Simulation summary

| crystal | symmetry | experimental value | method | remark | highest polar longitudinal optical phonon frequency [1/cm] |
|---|---|---|---|---|---|
| C3H4KN7O | P21 | - | r²SCAN and r²SCAN+rVV10 | - | 3509 |
| Ta2Ir2InSb | I-42d, No. 122 | - | r²SCAN | - | 228 |
| Sc3CrO6 | R-3, No. 148 | - | r²SCAN+U and HSE06 | - | 756 |
| SrAu2(SO4)4 | C2/c | - | r²SCAN | - | 1374 |
| SrCu2GeS4 | P3221 | - | r²SCAN | - | 413 |
| NiGaCrO4 | P4_122, No. 91 | - | r²SCAN+U and HSE06 | - | 743 |
| tetragonal Rb2KInF6 | - | - | r²SCAN | has imaginary modes | 492 |
| CaCuSF | P4/nmm | - | r²SCAN | - | 453 |
| Ho5Re2O12 | C2/m, No. 12 | - | PBEsol+U | - | 836 |
| hexagonal TlNiF3 | P6_3/mmc, No. 194 | - | r²SCAN+U and HSE06 | - | 479 |
| calcium zincate (CaZn2(OH)6·2H2O) | - | - | r²SCAN | - | 3787 |
| LiB6C | Amm2, No. 38 | - | r²SCAN | - | 1501 |
| CuMoO4-III | - | - | PBEsol+U | - | 924 |
| Mg2GaSbO6 | R3, No. 146 | - | r²SCAN | - | 753 |
| Li3AlN2 | Ia-3, No. 206 | - | r²SCAN | - | 860 |
| chalcopyrite InAlAs2 | - | - | r²SCAN and r²SCAN+rVV10 | - | 376 |
| TlVO2(SO4)·3H2O | P2_1, No. 4 | - | r²SCAN | - | 3682 |
| pyrochlore Tm2Sn2O7 | - | - | r²SCAN | - | 711 |
| Li-aegirine (LiFeSi2O6) | C2/c, No. 15 | - | r²SCAN+U and HSE06 | - | 1179 |
| zinc-blende GaP | F-43m | zone-centre LO phonon 402 cm⁻¹ (zincblende, single crystal, 20 K, Raman scattering) | r²SCAN | - | 397 |
| Cu3NiO(PO4)2 | P2_1/c, No. 14 | - | r²SCAN+U and HSE06 | - | 1169 |
| Mg3Nb2O8 | C2/m | - | r²SCAN | - | 881 |
| CuMgRhF6 | P4_2nm, No. 102 | - | r²SCAN | - | 521 |
| GaCrWO6 | P42nm | - | r²SCAN+U and HSE06 | - | 853 |